Calculated properties

CdN$_6$ (No. 5) (+2.4% [100] uniaxial strain) was studied in r²SCAN, where its V/N equals 15 Å³/atom.
InGa4AlP6 (P3m1) was studied in PBEsol, where its formation enthalpy equals -0.4 eV/atom.
Within r²SCAN, In$_2$C$_3$N$_6$ (No. 12) is found to have a m$_e$* of 0.62 mₑ.
Within r2SCAN+SOC, PbGe$_2$ (No. 44) is found to have a V/N of 29 Å³/atom.
Within PET-OMAD-S (machine-learned potential), In4Al3N6As (R3m) is found to have a B$_0$ of 128 GPa.
Within optB88-vdW, CsRb$_2$TaSe$_4$ (No. 121) (cell parameters taken from CsRb$_2$TaPo$_4$) is found to have a theoretical direct band gap of 2.045 eV.
HfTiSi2 (Amm2) was studied in r2SCAN+SOC, where its V/N equals 16 Å³/atom.
VSe (No. 194) (+2% [0001] uniaxial strain) was studied in MN12-SX (remark: not the ground state), where its highest spin moment of any atom equals 2.640 μ_B.
Rb$_2$SrCdCl$_6$ (No. 225) (cell parameters taken from Cs$_2$SrCdCl$_6$) was studied in AK13, where its mean clamped-ion dielectric constant equals 2.283, its static refractive index n(0) averaged over directions equals 1.511 and its linear birefringence (e-ray index minus o-ray index) equals 0.000.
WSi$_2$C$_3$ (No. 156) was studied in LDA, where its formation enthalpy equals 0.1 eV/atom.
Na$_3$TeF (No. 221) ((001) plane strained biaxially by -0.8%) was studied in HSE06, where its density ρ equals 3.519 g/cm^3, its average distance from each atom to its closest neighbor equals 2.523 Å, its smallest first-neighbour distance of tellurium equals 3.287 Å, its largest Te–ligand distance in the first coordination shell equals 3.308 Å and its out-of-plane strain normal to (001) equals 0.452 %.
Sc$_2$PSe (No. 123) was studied in HSE06, where its DOS near E$_F$ (about ±0.2 eV) equals 0.258 states/eV per atom and its mean Fermi velocity ⟨v$_F$⟩ equals 8.962 10⁵ m/s.